C [Fd3̄m, no. 227], substitutional As impurity (As(C)), charge 0, spin 1/2, about C3v symmetry, nucleus: C with 4 C at 1.54 to 1.56 Å, 2.96 Å from the atom with the most spin, mean of 3 alike | HSE06 (remark: the cell is far too small for this state) | principal ¹³C hyperfine coupling constant of smallest magnitude: 44.0 MHz | middle principal component of the carbon-13 HFC tensor (ordered by magnitude): 44.6 MHz | A(¹³C) principal value (largest in magnitude): 46.8 MHz | core polarisation term of the ¹³C isotropic HFCC: 0.63 MHz